Calculated properties

At the PBE against the same mixture level, ZrNH in F-43m, No. 216 (compare: mixture) shows an energy in PBE above the mixture of its competing phases of 55 meV per atom. At the PBE against the same mixture level, Ni$_5$NbTe$_2$ in I4/mmm, No. 139 (compare: mixture) shows an energy in PBE above the mixture of its competing phases of 5 meV per atom. At the PBE against the same mixture level, Zr$_3$Hf$_2$N$_6$ in C2/m, No. 12 (compare: mixture) shows an energy in PBE above the mixture of its competing phases of 20 meV per atom. According to PBE against the same mixture, pyrophyllite dehydroxylate (Al$_2$Si$_4$O$_{11}$) (compare: mixture) has an energy in PBE above the mixture of its competing phases of 14 meV per atom. According to PBE against the same mixture, Fe$_4$KSe$_4$ in Amm2, No. 38 (compare: mixture) has an energy in PBE above the mixture of its competing phases of 41 meV per atom. According to PBE against the same mixture, Pd$_2$TmSb in Fm-3m, No. 225 (compare: mixture) has an energy in PBE above the mixture of its competing phases of 80 meV per atom. According to PBE against the same mixture, CuBa$_2$NaO$_4$ in I4/mmm, No. 139 (compare: mixture) has an energy in PBE above the mixture of its competing phases of -28 meV per atom. At the PBE against the same mixture level, Pt$_{16}$Zr$_6$Si$_7$ in Fm-3m, No. 225 (compare: mixture) shows an energy in PBE above the mixture of its competing phases of 49 meV per atom.